{"compound": "Ti₂Si₃C₅", "space_group": "R3m", "system": "(0001) in-plane biaxial strain of -1.2%", "method": "DFT (r2SCAN)", "strain component in the direction normal to (0001) [%]": 0.588}
{"compound": "CoPt₂Ni", "space_group": "I-4m2", "method": "EAM (force field)", "bulk elastic modulus [GPa]": 228}
{"compound": "TaNb3P4", "space_group": "C2", "system": "-1.5% biaxial strain in the (001) plane", "method": "r2SCAN+D3(BJ)-ATM", "atomic volume [A^3/atom]": 15.4}
{"compound": "HfZrSnGeO₈", "space_group": "Pm", "system": "under uniaxial strain of -1.5% in the [001] direction", "method": "DFT-PBEsol", "atomic volume [A^3/atom]": 11.6}
{"compound": "TaSiC₂", "space_group": "P-4m2", "method": "DFT-PBE", "remark": "without LO-TO splitting", "highest phonon wavenumber at q = 0 (without LO–TO splitting) [cm-1]": 693}
{"compound": "TaW", "space_group": "Amm2", "method": "DFT-PBE", "atomic volume [A^3/atom]": 17.1}
{"compound": "Rb2KInF6", "space_group": "Fm-3m", "system": "+1.2% biaxial strain in the (001) plane", "method": "HSE06@PBE", "computed lowest direct band-gap energy E_dir [eV]": 7.693}
{"compound": "Zn₇SeTe₆", "space_group": "R-3m", "method": "DFT-PBE", "atomic volume [A^3/atom]": 23.3}
{"compound": "GeSc₂Se₂Te₂", "space_group": "I-4m2", "method": "DFT-PBE", "computed lowest direct band-gap energy E_dir [eV]": 0.502}
{"compound": "Pd₂SeS₃", "space_group": "Pc", "system": "(001) in-plane biaxial strain of +1.6%", "method": "rev-vdW-DF2", "atomic volume [A^3/atom]": 20.1}
{"compound": "Mg4ReGa", "space_group": "F-43m", "method": "MACE-MPA-0 (machine-learned potential)", "remark": "without LO-TO splitting", "highest phonon wavenumber at q = 0 (without LO–TO splitting) [cm-1]": 495}
{"compound": "BaLaCo₂O₆", "space_group": "P4/mmm", "system": "AFM, alternating (001) planes", "method": "LDA+U", "remark": "doubtful: it includes the strain energy of another functional's geometry", "energy relative to the ferromagnetically initialized state [meV per Co atom]": 101.8}
{"compound": "Al₄InN₅", "space_group": "R-3m", "method": "DFT-PBEsol", "remark": "doubtful", "harmonic mean of the directional hole effective masses [m_0]": 0.644}
{"compound": "Ga₂NAs", "space_group": "P3m1", "method": "DFT-PBEsol", "cell length a [Å]": 3.580, "unit cell dimension c [Å]": 17.96, "density [g/cm^3]": 5.706, "average nearest-neighbour interatomic distance [Å]": 2.106}
{"compound": "K₂MgVF₇", "space_group": "Imma", "method": "PBE+U", "atomic volume [A^3/atom]": 15.0}
{"compound": "MgCdZn₂O₄", "space_group": "Cm", "system": "under uniaxial strain of +3% in the [010] direction", "method": "PW91", "E(ε) − E(0) [meV/atom]": 3.193, "uniaxial stress σ (positive in tension) [GPa]": 2.502}
{"compound": "SiGe", "space_group": "P3m1", "system": "under uniaxial strain of -1% in the [1-100] direction", "method": "PET-OMat-S+D3(BJ) (machine-learned potential)", "E(ε) − E(0) [meV/atom]": 0.859, "uniaxial stress σ (positive in tension) [GPa]": -1.330}
{"compound": "InGaSe2", "system": "sheet", "method": "DFT (LDA)", "remark": "doubtful", "ionization potential [eV]": 6.14}
{"compound": "Sr2FeTaO6", "space_group": "P4/mmm", "method": "SevenNet-0 (machine-learned potential)", "arithmetic mean of the Voigt and Reuss shear moduli [GPa]": 82.59, "isotropic Young's modulus in the Voigt–Reuss–Hill (VRH) scheme [GPa]": 208.8, "elastic modulus C11 [GPa]": 313.9, "elastic modulus C12 [GPa]": 87.71, "elastic modulus C13 [GPa]": 80.90, "elastic modulus C33 [GPa]": 218.8}
{"compound": "MnS₂ (manganese disulphide)", "space_group": "Fd-3m", "method": "DFT-PBE", "bulk elastic modulus [GPa]": 43, "experiment": "MnS2 (hauerite, Pa-3): bulk modulus 76 GPa (static compression)"}
{"compound": "Ba2Y2Fe4O11", "space_group": "Cmmm", "method": "PBE+U", "atomic volume [A^3/atom]": 12.8}
{"compound": "InAl5N5Sb", "space_group": "P3m1", "method": "MACE-MPA-0 (machine-learned potential)", "atomic volume [A^3/atom]": 13.7}
{"compound": "NbMnC", "space_group": "Pnc2", "method": "DFT-PBE", "DOS within ~0.4 eV of EF [states/eV per atom]": 0.684, "spin polarisation near the Fermi level [%]": 18.66, "maximum spin magnetic moment on a single atom [μB]": 1.661}
{"compound": "Hf₂ZrTiO₈", "space_group": "P-42m", "method": "MACE-MPA-0 (machine-learned potential)", "atomic volume [A^3/atom]": 11.0}